Calculated properties

At the r2SCAN+rVV10 level, the Ta_W defect in freestanding single-layer 2H-WSe₂ at +4% biaxial strain (remark: not checked against measurements) shows a formation energy when neutral (from bcc Ta and bcc W) of -1.12 eV.